Compound; Method; Remark; Interface binding energy [meV/Å²]; Interfacial distance [Å]; Interfacial dipole shift [eV]
bilayer with PtSeTe on top of WTeS; r2SCAN+rVV10; -; 16.30; 3.523; -0.157
bilayer with PtSTe on top of HfSSe; r2SCAN+rVV10; -; 14.60; 3.664; -0.18
bilayer with PdS2 on top of HfS2; r2SCAN+rVV10; -; 14.38; 3.237; -0.076
SnSe2 on Sb2Te2Se; r2SCAN+rVV10; unreliable, as it has next to no gap; 14.20; 3.541; 0.167